Calculated properties

| Compound | Symmetry | Case | Method | Remark | Result | measured |
|---|---|---|---|---|---|---|
| cobalt nickel silicide (CoNiSi$_{4}$) | No. 166 | (11$\bar{2}$0) face, t$_{film}$ = 7.5 Å | r2SCAN meta-GGA | doubtful | electronic DOS in a window of about ±0.2 eV centered on the Fermi energy 0.367 states/eV per atom | - |
| BiBr3 | C2/m | sheet, 2 layers | PBE+D4 | - | calculated band gap 2.85 eV | - |
| lutetium fluoride (LuF$_{3}$) | No. 165 | - | GGA-PBE | - | unit-cell edge length a 6.678 angstrom; c 6.847 angstrom | - |
| D019 Mg$_{3}$Sn | - | (0001) face, t$_{film}$ = 12.9 Å | r2SCAN+SOC | - | calculated band gap 0.00 eV | - |
| tantalum vanadium silicide (Ta$_{2}$VSi$_{6}$) | No. 21 | - | GGA-PBE | - | average volume per atom 14.2 Å3/atom | - |
| palladium indium antimonide (Pd$_{2}$InSb) | No. 123 | Sb-site Al, Al doping level: 25% | rSCAN | - | electronic DOS in a window of about ±0.4 eV centered on the Fermi energy 0.317 states/eV per atom | - |
| Ga$_{2}$AlPAs$_{2}$ | No. 8 | (010) face, t$_{film}$ = 4.0 Å | PBEsol+D3(BJ) | - | electron affinity χ 3.73 eV | - |
| titanium nickel silicide (TiNiSi$_{2}$) | No. 59 | - | RPBE | - | heat of formation -0.46 eV atom⁻¹ | - |
| TiGeSi$_{2}$C$_{2}$Sn$_{2}$ | No. 156 | - | GGA-PBE | doubtful: the cell and its end members may not have kept one structure | ΔE$_{mix}$ vs. P3m1 GeSiCSn and P3m1 TiSiCSn 31.32 meV atom⁻¹ | - |
| ordered In$_{0.5}$Ga$_{0.5}$S | No. 160 | nanosheet, number of layers: 3 | r2SCAN+D3(BJ) | doubtful | IP 6.60 eV | - |
| Be$_{6}$TeS$_{5}$ | No. 8 | - | GGA-PBEsol | - | theoretical density 3.080 g/cc; mean NN distance 2.117 angstrom; unit-cell edge length a 6.089 angstrom; b 10.55 angstrom; c 6.084 angstrom; interaxial angle β in the conventional cell 109.4 degrees | - |
| sodium lutetium sulfide (NaLuS$_{2}$) | No. 166 | Na-site Cd, 1 of 7 replaced | r2SCAN meta-GGA | - | energy of substitution 3.03 eV | - |
| AlB3N4 | - | sheet | DFT-LDA | doubtful: the cell and its end members may not have kept one structure | mixing energy relative to isostructural BN and AlN sheets 251.2 meV atom⁻¹ | - |
| Mo | No. 229 | (001) face, t$_{film}$ = 9.5 Å | GGA-PBE | - | surface energy per unit area 3.17 J m⁻² | Mo (bcc, Im-3m): mean surface energy 2.2 J/m² |
| TiW intermetallic | No. 65 | (010) face, t$_{film}$ = 4.5 Å | r2SCAN+rVV10 | - | E$_{vac}$ − E$_{F}$ 4.83 eV | - |
| strontium lead oxide (SrPbO$_{3}$) | No. 74 | - | SevenNet-0 (machine-learned potential) | - | θ$_{D}$^el 319.4 K | - |